With SCAN, we obtain for Zn2SSe in Cm a hole mass (harmonic mean over directions) of 0.439 m_e. With optB88-vdW, we obtain for PbAg2GeTe4 in Ama2 (-2.4% biaxial strain in the (001) plane) a hole mass (harmonic mean over directions) of 0.213 m_e. Calculations on Ga4PAs3 in Pmm2 with GGA-PBEsol yield a hole mass (harmonic mean over directions) of 0.116 m_e. With PBE+D3, we obtain for Mg5S4Se in R3m a hole mass (harmonic mean over directions) of 0.673 m_e. Calculations on PbLi8O6 in R-3 (-1.6% uniaxial strain along [0001]) with GGA-PBEsol (remark: doubtful) yield a hole mass (harmonic mean over directions) of 2.216 m_e. With GGA-PBE, we obtain for InGaO3 in R32 (remark: doubtful) a hole mass (harmonic mean over directions) of 2.203 m_e. Calculations on TiZr2HfO8 in Pm (-2.4% biaxial strain in the (001) plane) with GGA-PBEsol yield a hole mass (harmonic mean over directions) of 1.693 m_e, an energy relative to the unstrained cell of 11.25 meV/atom and a mean in-plane stress, positive in tension of -6.783 GPa. With GFN1-xTB (tight binding), we obtain for Mo2W2SSe7 in Pm (+1.5% biaxial strain in the (001) plane) (remark: doubtful: it relaxed to a cell whose proportions differ from the given one's by over 8%) a hole mass (harmonic mean over directions) of 0.609 m_e, an energy relative to the unstrained cell of 4.750 meV/atom and a mean in-plane stress, positive in tension of 2.584 GPa. Calculations on Zn3CdO4 in Cm with LAK yield a hole mass (harmonic mean over directions) of 0.529 m_e. Calculations on half-Heusler SnPtTh with SCAN (remark: doubtful) yield a hole mass (harmonic mean over directions) of 0.154 m_e. Calculations on wurtzite CdSe (+2.4% biaxial strain in the (0001) plane) with PBE+D3(BJ) yield a hole mass (harmonic mean over directions) of 0.166 m_e, an energy relative to the unstrained cell of 7.654 meV/atom and a mean in-plane stress, positive in tension of 1.834 GPa. Experiment gives unstrained CdSe (P63mc) a hole mass of 0.6 m_e. Calculations on SiGe in C2/c (at 0.5 GPa) with MS2 yield a hole mass (harmonic mean over directions) of 0.193 m_e. Calculations on cubic K3Sb (at 3 GPa) with DFT-LDA yield a hole mass (harmonic mean over directions) of 0.789 m_e. With PBE+D3(BJ), we obtain for GaInS2 in P-6m2 a hole mass (harmonic mean over directions) of 0.356 m_e, a shear modulus (Hill average) of 18.92 GPa, a Young's modulus (Hill average) of 47.43 GPa, an elastic constant C11 of 89.74 GPa and an elastic constant C12 of 27.02 GPa. Calculations on SiGe2N4 in P21/m with GGA-PBE yield a hole mass (harmonic mean over directions) of 1.404 m_e. Calculations on TiHfSn2O6 in Pmm2 with GGA-PBE (remark: doubtful) yield a hole mass (harmonic mean over directions) of 0.505 m_e.